Calculated properties

We ran DFT (PBEsol) on a single Cu adatom on monolayer WS2 under 1.5% of biaxial tension (remark: the same calculation in r2SCAN+rVV10 missed its lab check on barriers) and found that its hopping diffusion barrier in the easiest direction is 0.294 eV.
We ran r2SCAN+rVV10 on RP-phase Sr5Ti4O13 co-doped with 1 K at the Sr site and 1 Ta at the Ti site per 2 f.u. (most stable configuration found, zero-stress relaxation, SG C2, axes a ≤ b as in the ideal Ruddlesden-Popper cell) (remark: not checked against measurements; includes local shifts around the defects) and found that its mean polar displacement of Ti along a is 0.000 Å, its mean polar displacement of Ti along b is 0.000 Å and its mean polar displacement of Ti along c is 0.040 Å.
When the gas-phase insertion NbH3Cp2 + SiF2 → NbH2(SiHF2)Cp2 is calculated with transition-state theory with Eckart tunneling on ωB97M-V//ωB97X-D3(BJ) (remark: this method missed its lab check on rates; overstated, as the saddle lies below the reactants; may be far slower at low pressure), the log10 of the reaction probability per collision (100 °C, high-pressure limit) is -6.3, the log10 of the reaction probability per collision (200 °C, high-pressure limit) is -6.2, the log10 of the reaction probability per collision (300 °C, high-pressure limit) is -6.1 and the log10 of the reaction probability per collision (400 °C, high-pressure limit) is -6.0.
When Re impurity in Os [P6_3/mmc, #194] is calculated with optB86b-vdW on r2SCAN geometries (remark: the same calculation in r2SCAN missed its lab check on differences between solutes), the equilibrium activation energy of diffusion by vacancies, from its most stable site is 6.44 eV.
We ran ωB97M-V/SMD//B3LYP-D4 on the aqueous cleavage of the Al-Sb bond of AlCl2(H2O)-SbH2 (a cluster model of AlSb) by HCl (3 further explicit waters, etchant at 1 mol/L, its parts already together, direct path with no adduct) (remark: this method missed its lab check; the metal has fewer neighbors than in many solids, so may react far more easily than its film; the metal may hold too few waters; ωB97M-V's barriers on metals are below measured ones) and found that its Gibbs energy barrier at 25 °C (largest rise from the reactants or any minimum reached first) is 62.9 kJ/mol and its log10 of the Eyring rate per bond in s⁻¹ (25 °C, 1 mol/L of preassociated etchant) is 1.8.
When the reaction Ru(Me-amd)2(CO)2* → Ru(CH3NC(CH3)NCH2)(Me-amd)(CO)2* + H* on Al/Ru-terminated RuAl(110) (Me-amd: N,N'-dimethylacetamidinate) is calculated with rev-vdW-DF2 (remark: this method missed its lab check), the activation barrier from the adsorbed reactant is 0.30 eV and the energy of the transition state relative to the gas-phase reactant is -3.99 eV.
When the reaction Si-C + HBr → Si-Br + H-C of one molecule with one Si-C bond in SiOCN (amorphous, 11 at% H, model formula Si40O40N18C10H14) (single typical site: bond length 1.84 Å, Si under attack with 1 O and 3 C neighbors, departing C with 2 H and 2 Si neighbors and angles to the bond of 105°, 109° and 114°) is calculated with rev-vdW-DF2 on r2SCAN+rVV10 geometries (remark: the same calculation in r2SCAN+rVV10 missed its lab check on reaction energies; the glass is a bond-switching model), the reaction energy (from the free gas and the empty glass, negative if favourable) is 0.79 eV.
We ran r2SCAN on r2SCAN+rVV10 geometries on a surface Cu atom (bonded to 9 Cu, and to Cl of the adsorbate; 0.1 Å above the adsorbate-free surface's top heavy atom; one of 3 alike) beside the adsorbed product of the step AlCl3 → AlCl2* + Cl* on clean Cu(111) (at a coverage of 1.14/nm²) (remark: the product may have lower forms) and found that its Bader charge of Cu (ground state) is 0.14 e, its Bader charge of Cu (with the core hole, counting its charge) is 0.64 e and its range of the initial-state Cu 2p3/2 shifts over the like atoms (highest less lowest) is 0.06 eV.
When Ca substituting for W in free-standing monolayer 2H-WSe2 is calculated with HSE06 hybrid DFT (remark: not checked against measurements), the formation energy when neutral (from fcc Ca and bcc W) is 2.21 eV.
When the band of the wag of NH2 bonded to Hf and Si (the lower in wavenumber of 2 such; one mode per cell) at the reacting site after the step N-H* + N-Hf(NH2)3* → (N)2Hf(NH2)2* + NH3 (earlier: HfCl4 binds at N-H and loses Cl as HCl, then NH3 replaces the grafted group's Cl with NH2, releasing HCl (three times)) on (0001) surface of β-Si3N4 bearing 6.0 NH2 and 6.0 NH per square nanometer (in-plane cell area of 1.5 nm²) is calculated with rev-vdW-DF2 (remark: not checked against measurements; the product may have lower forms; less sure, as it couples to atoms that were held), the infrared intensity (per cell, field normal to the surface) is 18 km/mol.
We ran harmonic transition-state theory on optB88-vdW//rev-vdW-DF2 on AlH2F_ads → AlHF_ads + H_ads on aluminum-terminated Ni2Al3(10-11) (remark: the same calculation in rev-vdW-DF2 missed its lab check on barriers) and found that its log10 of the forward rate constant in s⁻¹ (200 °C) is 8.9, its log10 of the forward rate constant in s⁻¹ (300 °C) is 9.6, its log10 of the forward rate constant in s⁻¹ (400 °C) is 10.1, its log10 of the backward rate constant in s⁻¹ (300 °C, per site at unit coverages) is 10.0 and its log10 of the reaction probability per collision from the gas (300 °C) is 0.0.
When gaseous MoCl4(OEt) (name: tetrachloro(ethoxo)molybdenum) is calculated with G0W0@ωB97X-D3(BJ)//ωB97X-D3(BJ) (remark: not checked against measurements), the binding energy of occupied level 19 (counted from the highest, with levels of like energy grouped) is 14.9 eV, the binding energy of occupied level 20 (counted from the highest, with levels of like energy grouped) is 16.2 eV, the binding energy of occupied level 21 (counted from the highest, with levels of like energy grouped) is 17.5 eV, the binding energy of occupied level 22 (counted from the highest, with levels of like energy grouped) is 17.7 eV, the binding energy of occupied level 23 (counted from the highest, with levels of like energy grouped) is 21.7 eV and the binding energy of occupied level 24 (counted from the highest, with levels of like energy grouped) is 24.4 eV.
We ran PBEsol on HSE06 geometries on Nb on Zr's site next to a vacancy of O in monoclinic ZrO2 [P21/c] (charge +2, spin 1/2, on the O site with 3 Zr at a mean 2.09 Å, about C1 symmetry, nucleus: O with 1 Nb at 2.12 Å and 3 Zr at 2.16 to 2.30 Å, 2.12 Å from the atom with the most spin) and found that its isotropic ¹⁷O hyperfine coupling a is -8.68 MHz, its axial ¹⁷O hyperfine coupling b (A∥ = a + 2b) is -3.93 MHz, its quadrupole coupling eQVzz/h of ¹⁷O is -0.66 MHz and its net spin on the atom (in its Voronoi cell) is 0.028 electrons.
We ran PBE0-D3(BJ)//ωB97X-D3(BJ) on the electron-induced cleavage of a free Mn(CF3)(CO)5 molecule into neutral Mn(CO)5, the CF3⁺ fragment ion and 2 outgoing electrons (remark: not checked against measurements) and found that its thermochemical threshold energy at 0 K is 11.26 eV.
We ran PBEsol at r2SCAN's lattice on the vacancy–Al complex (V(O)–Al(Y)) in cubic Y2O3 [Ia-3, #206] (C1 geometry, q = -2) and found that its mean distance from Al to 2 O neighbours (for the defect's Al) is 1.853 Å.
When antipolar orthorhombic (Pbca) HfO2 with Mg on 3.12% of the cation sites, compensating vacancies on 1.56% of the O sites and uncompensated vacancies on 1.56% of the O sites (stress-free, one quasi-random Hf31MgO62 cell) is calculated with HSE06 on r2SCAN+rVV10 geometries (remark: not checked against measurements), the energy relative to the polar Pca21 phase is -8.0 meV per formula unit.